Simulation summary

BiInNbO6 (P42nm); DFT-r2SCAN; ε_1 at 633 nm: 6.4; absorptive part ε_2 of the complex permittivity for 633 nm light: 2.7
HgCrIO6 (P312); DFT-r2SCAN; mean atoms-in-molecules (AIM) charge on Hg: 1.27 e; mean atoms-in-molecules (AIM) charge on Cr: 1.89 e; mean atoms-in-molecules (AIM) charge on I: 3.54 e; mean atoms-in-molecules (AIM) charge on O: -1.12 e
Na₆MnI₂Br₆ (Fm3̄m); DFT-HSE06; computed smallest direct gap: 4.78 eV; computed band gap in the presence of spin-orbit coupling: 4.76 eV
CaScAlSiO6 (C2); DFT-HSE06; computed E_gap: 6.71 eV
Ba₈Pt₃Cu (R3̄m); r2SCAN+rVV10; ε″ (interband, 0.5 eV): 30; ε″ (interband, 0.75 eV): 22; ε″ (interband, 1 eV): 20; ε″ (interband, 1.25 eV): 16; ε″ (interband, 1.5 eV): 14; ε″ (interband, 2 eV): 7.3
BiSc3S6 (P21/m); r2SCAN shifted to the HSE06 gap; computed absorption onset relative to the band gap: 0.41 eV; E_onset (direct absorption, α = 10/μm): 3.19 eV; linear absorption coefficient (direct transitions, 589 nm): 0.00 per μm; limiting efficiency of a 0.5-micrometre-thick solar cell based on the direct absorption spectrum: 7.2 %
C₁₆H₃₂Co₃N₆O₁₆S₂ (P1̄); r2SCAN+rVV10; 2p-projected electron count per C site in the occupied bands: 2.5; occupied C 2p band centre relative to the VBM: -6.34 eV; 2p-projected electron count per O site in the occupied bands: 4.8; occupied O 2p band centre relative to the VBM: -4.66 eV; 3p-projected electron count per S site in the occupied bands: 1.2; occupied S 3p band centre relative to the VBM: -7.59 eV
C₁₆H₁₂Cl₂O₃ (Cc); DFT-HSE06; computed E_gap: 4.06 eV
scheelite-type KTcO4 (I41/a); DFT-r2SCAN; electron mass m* in the basal (ab) plane: 2.9 m_0; c-axis electron effective mass: 6.1 m_0
C5H7CdCl2N3O3 (P-1); DFT-HSE06; computed E_gap: 3.23 eV
ZnBe₃Se₄ (P4̄3m); DFT-r2SCAN; r2SCAN-calculated gap in the absence of spin-orbit effects: 3.17 eV
Rb₂KMnCl₆ (P2₁/c); r2SCAN+U+rVV10; magnetization M: 0.40 Bohr magnetons per atom